DFT results

| compound | case | theory | remark | result |
|---|---|---|---|---|
| the reaction Al(C2H5)3* → Al(C2H5)2* + C2H5* on Al-terminated γ-TiAl(110) | - | r²SCAN+rVV10//rev-vdW-DF2 | the same calculation in rev-vdW-DF2 missed its lab check; it probably has a faster way to split; the slab's lower magnetic state isn't used; a reactant or product has no intact minimum | forward activation barrier from the adsorbed reactant 0.03 eV; Ea,app (from the gas-phase reactant) -1.31 eV |
| surface dissociation step CH2NH* + * → CH2N* + H* on Ni/Si-terminated NiSi(111) | - | optB88-vdW//rev-vdW-DF2 | the same calculation in rev-vdW-DF2 missed its lab check | forward activation barrier from the adsorbed reactant 1.54 eV; Ea,app (from the gas-phase reactant) -0.86 eV |
| dissociation of adsorbed CH3C(O)2CHC(CH3)O into adsorbed acetylacetonate and adsorbed O on Ir(211) | acac: acetylacetonate | RPBE//rev-vdW-DF2 | - | forward activation barrier from the adsorbed reactant 0.32 eV |
| dissociation of adsorbed RhCl(PF3)2 into adsorbed Rh(PF3)2 and an adsorbed Cl atom on Si-terminated MnP-type RhSi(011) (axes b < a < c) | - | optB88-vdW//rev-vdW-DF2 | the same calculation in rev-vdW-DF2 missed its lab check; the barrier may be too low, as DFT didn't follow the whole path; it probably has a faster way to split | forward activation barrier from the adsorbed reactant 0.52 eV; Ea,app (from the gas-phase reactant) -3.36 eV |
| the reaction Mo(N(CH3)2)* → Mo* + N(CH3)2* on Mo(111) | - | rev-vdW-DF2 | this method missed its lab check | forward activation barrier from the adsorbed reactant 1.07 eV |
| N2* dissociation into 2 N* on the Al/Rh-terminated RhAl(110) surface | - | optB88-vdW//rev-vdW-DF2 | the same calculation in rev-vdW-DF2 missed its lab check; a much lower path may exist | forward activation barrier from the adsorbed reactant 3.08 eV; Ea,app (from the gas-phase reactant) 2.55 eV |
| the reaction cyclo[C(CH2CH3)(Si)CHCHCHCH]* → (EtCp)* + Si* on Ru/Si-terminated CsCl-type RuSi(110) | - | optB88-vdW//rev-vdW-DF2 | the same calculation in rev-vdW-DF2 missed its lab check | forward activation barrier from the adsorbed reactant 0.54 eV |
| the reaction H2* → 2 H* on N/Ti-terminated TiN(100) | - | rev-vdW-DF2 | this method missed its lab check | forward activation barrier from the adsorbed reactant 0.89 eV; Ea,app (from the gas-phase reactant) 0.77 eV |